Calculated properties

| crystal | space group | method | result |
|---|---|---|---|
| ThNi2H2 | P6/mmm | r2SCAN | plasma energy ħω_p along a 4.7 eV; ħω_p,c 6.3 eV |
| Sc2RuAg | P4/mmm | r2SCAN | plasma frequency 5.1 eV; r.m.s. band velocity at the Fermi level 0.60 ×10⁶ m/s; density of states at the Fermi level for both spins 0.49 per eV per atom; EPC constant λ 0.25; transport electron-phonon coupling constant 0.26; phonon energy at which the cumulative transport electron-phonon coupling reaches half its total 11 meV |
| Zr₄SiN₂ | Cmcm, orthorhombic | r2SCAN | plasma frequency 2.9 eV; r.m.s. band velocity at the Fermi level 0.34 ×10⁶ m/s; Allen–Dynes logarithmically averaged phonon energy 25 meV; coupling-weighted RMS phonon energy 33 meV; electron-phonon coupling constant λ times mean square phonon energy 560 meV²; phonon energy ħω where cumulative λ(ω) reaches λ/2 23 meV |
| Pd5SnSi | P4/mmm | PBEsol + SOC | plasma frequency 3.3 eV; r.m.s. band velocity at the Fermi level 0.67 ×10⁶ m/s; density of states at the Fermi level for both spins 0.14 per eV per atom; EPC constant λ 0.12; transport electron-phonon coupling constant 0.12; phonon energy at which the cumulative transport electron-phonon coupling reaches half its total 12 meV |
| ErCoSi₂ | Cmcm, orthorhombic | r2SCAN | plasma frequency 4.8 eV; r.m.s. band velocity at the Fermi level 0.58 ×10⁶ m/s; density of states at the Fermi level for both spins 0.42 per eV per atom; EPC constant λ 0.47; transport electron-phonon coupling constant 0.47; phonon energy at which the cumulative transport electron-phonon coupling reaches half its total 17 meV |
| B19 WIr | Pmma | r2SCAN | plasma energy ħω_p along a 6.8 eV; ħω_p,b 7.0 eV; ħω_p,c 6.3 eV |
| Ir₂ZnAl | P4/mmm, tetragonal | r2SCAN | plasma energy ħω_p along a 7.1 eV; ħω_p,c 6.6 eV |
| ScRuGe | P6̄2m, hexagonal | r2SCAN | plasma energy ħω_p along a 0.65 eV; ħω_p,c 4.9 eV |
| Mg₂PdIn | P4/mmm, tetragonal | r2SCAN | plasma frequency 7.1 eV; r.m.s. band velocity at the Fermi level 1.22 ×10⁶ m/s; density of states at the Fermi level for both spins 0.25 per eV per atom; EPC constant λ 0.26; transport electron-phonon coupling constant 0.28; phonon energy at which the cumulative transport electron-phonon coupling reaches half its total 11 meV |
| MAX-phase Mo₂GaC | - | r2SCAN | plasma energy ħω_p along a 5.9 eV; ħω_p,c 3.7 eV |
| Zr₆CuBi₂ | P6̄2m, hexagonal | PBEsol + SOC | plasma energy ħω_p along a 1.8 eV; ħω_p,c 4.0 eV |
| ScAg2In | Fm-3m | r2SCAN | plasma frequency 4.7 eV; r.m.s. band velocity at the Fermi level 0.63 ×10⁶ m/s; density of states at the Fermi level for both spins 0.41 per eV per atom; EPC constant λ 0.34; transport electron-phonon coupling constant 0.39; phonon energy at which the cumulative transport electron-phonon coupling reaches half its total 7.9 meV |
| ScRu₆P₄ | P6̄m2, hexagonal | r2SCAN | plasma energy ħω_p along a 2.1 eV; ħω_p,c 4.5 eV |
| Pd₄Se | P4̄2₁c, tetragonal | r2SCAN | plasma frequency 2.6 eV; r.m.s. band velocity at the Fermi level 0.31 ×10⁶ m/s; density of states at the Fermi level for both spins 0.44 per eV per atom; EPC constant λ 0.30; transport electron-phonon coupling constant 0.31; phonon energy at which the cumulative transport electron-phonon coupling reaches half its total 12 meV |
| Y₄Pd₃Cu | Pmm2, orthorhombic | r2SCAN | plasma energy ħω_p along a 4.2 eV; ħω_p,b 5.0 eV; ħω_p,c 3.1 eV |
| TbGa₃ | P6₃/mmc, hexagonal | r2SCAN | plasma energy ħω_p along a 3.5 eV; ħω_p,c 6.2 eV |
| SmZn₂ | Imma, orthorhombic | r2SCAN | plasma frequency 3.9 eV; r.m.s. band velocity at the Fermi level 0.39 ×10⁶ m/s; Allen–Dynes logarithmically averaged phonon energy 10 meV; coupling-weighted RMS phonon energy 12 meV; electron-phonon coupling constant λ times mean square phonon energy 110 meV²; phonon energy ħω where cumulative λ(ω) reaches λ/2 11 meV |
| CaAu₂ | Imma, orthorhombic | r2SCAN | plasma energy ħω_p along a 6.0 eV; ħω_p,b 4.6 eV; ħω_p,c 5.4 eV |
| Zr3Zn3C | Fd-3m | r2SCAN | plasma frequency 1.8 eV; r.m.s. band velocity at the Fermi level 0.15 ×10⁶ m/s; density of states at the Fermi level for both spins 0.87 per eV per atom; EPC constant λ 0.66; transport electron-phonon coupling constant 0.70; phonon energy at which the cumulative transport electron-phonon coupling reaches half its total 19 meV |
| ordered Hf₀.₂Zr₀.₈C | I4/mmm, tetragonal | r2SCAN | plasma frequency 3.2 eV; r.m.s. band velocity at the Fermi level 0.62 ×10⁶ m/s; Allen–Dynes logarithmically averaged phonon energy 40 meV; coupling-weighted RMS phonon energy 50 meV; electron-phonon coupling constant λ times mean square phonon energy 480 meV²; phonon energy ħω where cumulative λ(ω) reaches λ/2 54 meV |
| BaCa₂Ag₂Sn₂ | R3̄m, rhombohedral | PBEsol + SOC | plasma frequency 1.6 eV; r.m.s. band velocity at the Fermi level 0.39 ×10⁶ m/s; density of states at the Fermi level for both spins 0.19 per eV per atom; EPC constant λ 0.13; transport electron-phonon coupling constant 0.13; phonon energy at which the cumulative transport electron-phonon coupling reaches half its total 9.5 meV |
| YAgSn | P6₃mc, hexagonal | r2SCAN | plasma frequency 1.8 eV; r.m.s. band velocity at the Fermi level 0.49 ×10⁶ m/s; Allen–Dynes logarithmically averaged phonon energy 12 meV; coupling-weighted RMS phonon energy 14 meV; electron-phonon coupling constant λ times mean square phonon energy 16 meV²; phonon energy ħω where cumulative λ(ω) reaches λ/2 12 meV |
| WRu₃ | P6₃/mmc, hexagonal | PBEsol + SOC | plasma frequency 5.4 eV; r.m.s. band velocity at the Fermi level 0.38 ×10⁶ m/s; Allen–Dynes logarithmically averaged phonon energy 19 meV; coupling-weighted RMS phonon energy 21 meV; electron-phonon coupling constant λ times mean square phonon energy 310 meV²; phonon energy ħω where cumulative λ(ω) reaches λ/2 20 meV |
| SrCuSn₂ | Cmcm, orthorhombic | r2SCAN | plasma frequency 4.7 eV; r.m.s. band velocity at the Fermi level 0.80 ×10⁶ m/s; density of states at the Fermi level for both spins 0.34 per eV per atom; EPC constant λ 0.46; transport electron-phonon coupling constant 0.48; phonon energy at which the cumulative transport electron-phonon coupling reaches half its total 8.6 meV |